First-principles data

We ran transition-state theory on RPBE//r2SCAN+rVV10 on the etch step (*Si)2(*SiF)SiF + HF(g) → (*Si)2SiF2 + *SiHF (HF breaking the Si-Si dimer bond; biaxially strained by -2%) on Si(100)-(2×1), with one F on each dimer atom (1.14 nm² cell) (remark: r2SCAN+rVV10 missed its lab check on barriers) and found that its log₁₀[r(1 Torr, 25 °C)/s⁻¹] for reaction from the gas phase (r per free site) is -22.6, its log₁₀[r(1 Torr, 250 °C)/s⁻¹] for reaction from the gas phase (r per free site) is -11.7 and its log₁₀[r(1 Torr, 600 °C)/s⁻¹] for reaction from the gas phase (r per free site) is -5.8.